Calculated properties

LaMn4Si2 in P4_2/mnm, No. 136 by DFT-r2SCAN => net moment 0.00 μB/atom
Ca4OP2 in I4/mmm, No. 139 by diffusion Monte Carlo on cohesion (with LDA's fixed nodes) => cohesive energy by diffusion Monte Carlo 4.29 eV per atom
GdLa3O in P4/mmm, No. 123 by DFT-r2SCAN => bulk modulus 45 GPa
O8Rb2Se2Sr in R-3m, No. 166 by DFT-r2SCAN => bulk modulus 42 GPa
strontium nitride iodide (Sr2NI) in R-3m, No. 166 by DFT-r2SCAN => shear modulus 28 GPa, Young's modulus 70 GPa
β-BaHfO8P2 by G0W0 from r²SCAN (with r²SCAN's spin-orbit coupling added) => calculated least direct gap by G0W0 with spin-orbit coupling 7.76 eV, calculated excess of the least direct gap over the band gap by G0W0 with spin-orbit coupling 0.06 eV
Ge3LiSbTe5 in R3m, No. 160, (11-20) facet by r²SCAN+rVV10 => surface energy 0.48 J/m2
2H-silver aluminate by DFT-r2SCAN => energy of formation -2.18 eV/atom
GaSn3Zr5 in P6_3/mcm, No. 193 by DFT-r2SCAN => net moment 0.00 μB/atom
GeSe4Y5 in I4/m, No. 87 by DFT-r2SCAN => net moment 0.00 μB/atom
tetragonal magnesium fluoride by diffusion Monte Carlo on cohesion (with LDA's fixed nodes, against r²SCAN) => correction by diffusion Monte Carlo to the cohesive energy -0.04 eV per atom
Ruddlesden–Popper Ba3O7Zr2 by DFT-HSE06 => calculated band gap 4.68 eV
CHfTi2 in Cmmm, No. 65 by DFT-r2SCAN => shear modulus 77 GPa, Young's modulus 194 GPa
AgCuZnGeTe4 in I-4, (121) surface by r²SCAN+rVV10 => surface energy 0.48 J/m2
AgAl2CuSe4 in I-42m, No. 121 by DFT-HSE06 => calculated least direct gap 1.76 eV, density 4.83 g/cm³, energy above competing phases 34 meV/atom
C14H12N4S2F2 in P-1 by HSE06+D3 => energy of formation -0.13 eV/atom
Al3Mn4V2 in P-3m1, No. 164, (01-12) facet by DFT-r2SCAN => surface energy 1.96 J/m2
BRbS2 in R-3c, No. 167 by diffusion Monte Carlo on cohesion (with LDA's fixed nodes) => cohesive energy by diffusion Monte Carlo 4.21 eV per atom
phenakite-type lithium molybdate by r²SCAN+U => net moment 0.00 μB/atom
GeHgK2Se4 in I-42m, No. 121, (1 1 0) facet by DFT-r2SCAN => surface energy 0.23 J/m2
LaMnO6SbSr in Pc, No. 7 by DFT-r2SCAN => shear modulus 64 GPa, Young's modulus 166 GPa
CGa2V3 in P4_132, No. 213 by r²SCAN+DMFT at 600 K with a fixed double counting, paramagnetic => paramagnet's gap by DMFT 0.0 eV, mass enhancement by DMFT 1.24, electronic heat capacity coefficient γ by DMFT, per formula unit 7.8 mJ/(mol K²), instantaneous local moment by DMFT 1.772 μB, lasting local moment by DMFT 0.12 μB
Ca3F24MnZr4 in Pm-3m, No. 221 by DFT-r2SCAN => density 2.74 g/cm³, energy above competing phases 40 meV/atom, cohesive energy 5.63 eV/atom
H8NaNi4 in C2/m, No. 12 by DFT-r2SCAN => density 3.60 g/cm³, energy above competing phases 3 meV/atom, cohesive energy 3.05 eV/atom, states at Fermi level 0.21 per eV per atom
AlFeGa in I4mm, No. 107 by DFT-r2SCAN => largest atomic moment 1.36 μB, magnetisation 0.00 T, size of the spin polarisation at Fermi level 0.00 %, lead of parallel spins over the best other order -140 meV per magnetic atom
brownmillerite Sr2In2O5 in Ima2 by derived from G0W0 from HSE06 => widening of HSE06's gap by G0W0 0.92 eV
Al2AsP in P-4m2, No. 115 by DFT-r2SCAN => volume 21.7 Å³/atom
Bi2Cu4O5 in Pnna, No. 52 by DFT-r2SCAN => bulk modulus 55 GPa
Ti3O5 in C2/m by r²SCAN+U => density 4.13 g/cm³, energy above competing phases 32 meV/atom; vs experiment: density = 4.11 g/cm³ (high-temperature monoclinic (anosovite-like), 298 K, X-ray density, metastable at room temperature)
Cu2MgS3SeSi in Pmn2_1, No. 31 by DFT-r2SCAN => energy of formation -0.80 eV/atom
PbSb2O6-type SrSb2O6 in P-31m by DFT-r2SCAN => net moment 0.00 μB/atom
Br5In2La in Pnma, No. 62 by DFT-r2SCAN => volume 33.1 Å³/atom